First-principles data

Task: estimate the DFT-PBEsol result for a (10-10)-oriented Y3CBi surface (space group P63/mmc) (thickness t = 11.7 Å).
Answer: surface energy 0.6 J/m²

Q: What does r2SCAN+SOC give for the (010) surface of BaMg5Pt2 (space group Immm) (8.2 Å film)?
A: The surface energy is 0.8 J/m².

Task: estimate the MS-PBEl result for a (100)-oriented SrPt2CuGa surface (space group I-4m2) (thickness t = 4.2 Å) (remark: doubtful: it includes the strain energy of another functional's geometry).
Answer: surface energy 1.0 J/m²

Q: What does DFT-r2SCAN give for a (110)-oriented post-perovskite MgSiO3 surface (thickness t = 10.3 Å)?
A: The surface energy is 1.6 J/m².

Q: What does DFT-PBEsol give for the (110) surface of Fe4Pt3Ni (space group P4/mmm) (9.4 Å film)?
A: The surface energy is 2.5 J/m².

Task: estimate the DFT (LDA) result for the (110) surface of half-Heusler ScNiBi (space group F-43m) (8.7 Å film) (remark: doubtful: it includes the strain energy of another functional's geometry).
Answer: surface energy 1.5 J/m²

Task: estimate the DFT-PBEsol result for a (110)-oriented NbPdGa surface (space group I4mm) (thickness t = 6.1 Å).
Answer: surface energy 1.9 J/m²

Q: What does DFT (LDA) give for the (010) surface of WPt2 (space group Immm) (3.9 Å film) (remark: doubtful: it includes the strain energy of another functional's geometry)?
A: The surface energy is 3.2 J/m².